DFT results

Fm-3m ErAs(100) on Pm-3m BaZrO3(100)
functional: r²SCAN+rVV10 with HSE06 band edges
remark: this method failed a lab check: a barrier's change between two metals on one substrate; 4f levels left out
n-type barrier height: 1.11 eV
p-type barrier height: 3.57 eV